Crystal  Symmetry  Method  Resistivity ρ at 300 K [uOhm cm]
ScNi2Si2  I4/mmm  DFT (PBEsol)  15.2